DFT results

formula; symmetry; theory; density of states within about 0.4 eV of the Fermi level [states/eV per atom]
HfPtNiZn; F-43m, No. 216; DFT (LDA); 0.605